We ran GGA-PBEsol on Cs3AuO [Pm-3m] and found that its min. optical phonon freq. at Γ (imag. as negative) is -46.32 cm⁻¹.
When stannite Cu2CdSiTe4 [I-42m] (+1% biaxial strain parallel to (110)) is calculated with r²SCAN, the energy relative to the unstrained structure is 1.714 meV atom⁻¹ and the ⟨σ∥⟩ (tension positive) is 0.973 GPa.
When SrLa2Se2F4 [I4/mmm] is calculated with GGA-PBEsol (remark: doubtful), the total (electronic + ionic) dielectric constant is 15.
When MgLaNO [P4/mmm] is calculated with r²SCAN, the calculated density is 5.239 g cm⁻³, the mean NN distance is 2.336 Å, the unit cell dimension a is 3.620 Å, the c-axis lattice parameter is 4.672 Å and the mean distance between the lanthanum site and the 6 closest atoms is 2.485 Å.
When Ga2B2As2PSb [P2] is calculated with GGA-PBEsol, the mean atomic volume is 18 A^3/atom.
When Mo3SSe4Te [Cm] (-3.6% biaxial strain in the (100) plane, other dimensions held) is calculated with GFN1-xTB (tight binding) (remark: doubtful: it relaxed to a cell whose proportions differ from the given one's by over 8%), the energy relative to the unstrained structure is 25.11 meV atom⁻¹ and the ⟨σ∥⟩ (tension positive) is -6.406 GPa.
When KZrO3 [C2/m] is calculated with r²SCAN, the theoretical bandgap energy is 3.8 eV.
When ScRhZn2Cd2 [Imm2] is calculated with SCAN (remark: doubtful: it includes the strain energy of another functional's geometry), the enthalpy of mixing ΔH_mix from the F-43m end members ScRhZn4 and ScRhCd4 is 53.87 meV atom⁻¹.